With MACE-MPA-0 (machine-learned potential), we obtain for Ca$_2$PtGaO$_6$ (R$\bar{3}$) (at a pressure of 4 GPa) (remark: without LO-TO splitting) an ω$_{max}$(Γ) of 675 cm^-1.
With PBEsol, we obtain for CsNaPH (P3m1) (at 2 GPa) (remark: without LO-TO splitting) an ω$_{max}$(Γ) of 2159 cm^-1.
With SevenNet-0 (machine-learned potential), we obtain for stannite-type CuMn$_2$InSe$_4$ (I$\bar{4}$2m) (-2.25% biaxial (001) strain at constant perpendicular cell length) (remark: without LO-TO splitting) an ω$_{max}$(Γ) of 208 cm^-1.
With GFN1-xTB (tight binding), we obtain for ordered InAs$_{0.8}$Sb$_{0.2}$ (I$\bar{4}$m2) (remark: without LO-TO splitting) an ω$_{max}$(Γ) of 233 cm^-1.
With MACE-MPA-0 (machine-learned potential), we obtain for Zr$_3$N$_2$S (P6$_3$/mmc) (remark: without LO-TO splitting) an ω$_{max}$(Γ) of 443 cm^-1.
With PBEsol, we obtain for LiHfRhSn (F$\bar{4}$3m) (remark: without LO-TO splitting) an ω$_{max}$(Γ) of 397 cm^-1.
With PET-MAD-S 1.6 (machine-learned potential), we obtain for BaPdZnGa (R3m) (remark: without LO-TO splitting) an ω$_{max}$(Γ) of 193 cm^-1.
Calculations on Sr$_2$TiGeO$_6$ (Fm$\bar{3}$m) with MACE-MPA-0 (machine-learned potential) (remark: without LO-TO splitting) yield an ω$_{max}$(Γ) of 764 cm^-1.
With rVV10, we obtain for MoSnS$_2$Se$_2$ (Pm) (remark: without LO-TO splitting) an ω$_{max}$(Γ) of 362 cm^-1.
With HSE06, we obtain for CoV (Pm-3m) (remark: without LO-TO splitting) an ω$_{max}$(Γ) of 262 cm^-1.
With PBEsol, we obtain for LaHS$_2$ (P2$_1$/m) (remark: without LO-TO splitting) an ω$_{max}$(Γ) of 2559 cm^-1.
With HSE06, we obtain for LuYO3 (P21/m) (remark: without LO-TO splitting) an ω$_{max}$(Γ) of 641 cm^-1.